Simulation summary

compound, symmetry, theory, bulk modulus (K) [GPa]
Y3SbS6, #36, r2SCAN, 56.4